{"formula": "Pd2NiSi6", "sg": "P-3m1", "xc": "mBEEF", "N(E) within ~0.2 eV of E_F [states/eV per atom]": 0.298}
{"formula": "AuCu6Si", "sg": "P-6m2", "xc": "DFT (PBEsol)", "remark": "doubtful", "N(E) within ~0.2 eV of E_F [states/eV per atom]": 0.333}
{"formula": "Zr2ZnGe", "sg": "P4/mmm", "xc": "hybrid DFT (HSE06)", "N(E) within ~0.2 eV of E_F [states/eV per atom]": 0.705, "average Fermi velocity [10⁵ m/s]": 4.192}
{"formula": "TiTaCo2Si2", "sg": "Amm2", "case": "-3.6% biaxial strain in the (010) plane, other dimensions held", "xc": "DFT (PBEsol)", "N(E) within ~0.2 eV of E_F [states/eV per atom]": 0.714, "strain-induced change in total energy [meV/atom]": 46.45, "mean biaxial stress (tension positive) [GPa]": -17.65}
{"formula": "In4N2PBi", "sg": "P3m1", "xc": "SCAN", "N(E) within ~0.2 eV of E_F [states/eV per atom]": 0.242}
{"formula": "FeIrRhGe", "sg": "F-43m", "xc": "MS-PBEl", "N(E) within ~0.2 eV of E_F [states/eV per atom]": 0.982, "average Fermi velocity [10⁵ m/s]": 2.097, "spin polarisation of the electronic states near the Fermi level [%]": -68.48, "largest single-site spin moment (m_max) [Bohr magnetons]": 3.109}
{"formula": "TaVIr2", "sg": "I-4m2", "case": "on the lattice of TaCoIr2", "xc": "DFT (PBEsol)", "N(E) within ~0.2 eV of E_F [states/eV per atom]": 0.870, "average Fermi velocity [10⁵ m/s]": 3.524}
{"formula": "γ′-tetranickel nitride", "xc": "LAK", "N(E) within ~0.2 eV of E_F [states/eV per atom]": 1.217, "spin polarisation of the electronic states near the Fermi level [%]": -72.32, "largest single-site spin moment (m_max) [Bohr magnetons]": 0.953}
{"formula": "Mg2AuCu3", "sg": "R-3m", "xc": "WC", "N(E) within ~0.2 eV of E_F [states/eV per atom]": 0.434}
{"formula": "Sn3InO", "sg": "Pm-3m", "case": "-2% biaxial strain in the (001) plane", "xc": "DFT (LDA)", "N(E) within ~0.2 eV of E_F [states/eV per atom]": 0.414, "mean biaxial stress (tension positive) [GPa]": -2.843}
{"formula": "Al2BiSbTe4", "sg": "P2/m", "case": "at 2 GPa", "xc": "TM", "N(E) within ~0.2 eV of E_F [states/eV per atom]": 0.425}
{"formula": "ordered Zn0.8Hg0.2O", "sg": "I4/m", "xc": "DFT (r2SCAN)", "N(E) within ~0.2 eV of E_F [states/eV per atom]": 0.064}
{"formula": "LuCoIrGe2", "sg": "I-4m2", "case": "+1.5% biaxial strain in the (001) plane", "xc": "hybrid DFT (HSE06)", "N(E) within ~0.2 eV of E_F [states/eV per atom]": 0.224, "strain-induced change in total energy [meV/atom]": 6.208, "mean biaxial stress (tension positive) [GPa]": 4.015}
{"formula": "ordered Sr0.5Ca0.5Br", "sg": "R-3m", "case": "-1.5% uniaxial strain along [1-100]", "xc": "hybrid DFT (HSE06)", "N(E) within ~0.2 eV of E_F [states/eV per atom]": 0.313, "average Fermi velocity [10⁵ m/s]": 4.556, "strain-induced change in total energy [meV/atom]": 0.586, "uniaxial stress σ (positive in tension) [GPa]": -0.266}
{"formula": "VW", "sg": "P4/nmm", "xc": "revTPSS", "N(E) within ~0.2 eV of E_F [states/eV per atom]": 0.856, "average Fermi velocity [10⁵ m/s]": 5.093}
{"formula": "LaPtBi2", "sg": "P4/nmm", "xc": "DFT (PBEsol)", "N(E) within ~0.2 eV of E_F [states/eV per atom]": 0.673}